Simulation summary

MgZn3In4As4Se4 (R3m) was studied in SOGGA, where its enthalpy of mixing ΔH_mix from the R3m end members ZnInAsSe and MgInAsSe equals 1.960 meV atom⁻¹.